Computed values

optB88-vdW//rev-vdW-DF2 gives the reaction CH3C(CH2)CHC(CH2)(CH3)O* → dmpd* + O* on Ru(10-15) (dmpd: 2,4-dimethylpentadienyl) (remark: the same calculation in rev-vdW-DF2 missed its lab check) a reaction barrier measured from the adsorbed reactant of 0.53 eV.

optB88-vdW//rev-vdW-DF2 predicts that the bond scission of adsorbed CH$_{2}$CCCHCHC that gives CHCCCHCHC* and H* on iridium (211) (remark: the same calculation in rev-vdW-DF2 missed its lab check) has a reaction barrier measured from the adsorbed reactant of 0.72 eV.

rev-vdW-DF2 gives the H-elimination step cyclo[C(CHCH)CHCHCHCH]* → cyclo[C(CHC)CHCHCHCH]* + H* on an Mo(110) slab (remark: this method missed its lab check) a reaction barrier measured from the adsorbed reactant of 0.64 eV.

RPBE//rev-vdW-DF2 predicts that the reaction SiCl2CH2CHCH2* → SiClCH2CHCH2* + Cl* on Ni/Si-terminated NiSi(111) has a reaction barrier measured from the adsorbed reactant of 0.16 eV.

r2SCAN+rVV10//rev-vdW-DF2 predicts that the surface dissociation step SiF$_{4}$* + * → SiF$_{3}$* + F* on Co/Si-terminated CoSi(100) (remark: the same calculation in rev-vdW-DF2 missed its lab check; DFT didn't follow the whole path; the slab's lower magnetic state isn't used) has a reaction barrier measured from the adsorbed reactant of 0.93 eV and an E$_{a}$,app (from the gas-phase reactant) of 0.60 eV.

r2SCAN+rVV10//rev-vdW-DF2 predicts that the reaction C2* → 2 C* on Al-terminated θ-CuAl2(001) (remark: the same calculation in rev-vdW-DF2 missed its lab check; the saddle has no imaginary mode on a rigid slab) has a reaction barrier measured from the adsorbed reactant of 2.04 eV.

r2SCAN+rVV10//rev-vdW-DF2 predicts that the reaction CHCO* → CHC* + O* on Rh(111) (remark: the same calculation in rev-vdW-DF2 missed its lab check; the slab's lower magnetic state isn't used) has a reaction barrier measured from the adsorbed reactant of 1.81 eV.

r2SCAN+rVV10//rev-vdW-DF2 gives the reaction CH3NH* → CH3N* + H* on Si-terminated tetragonal MoSi2(112) (remark: the same calculation in rev-vdW-DF2 missed its lab check) a reaction barrier measured from the adsorbed reactant of 1.65 eV.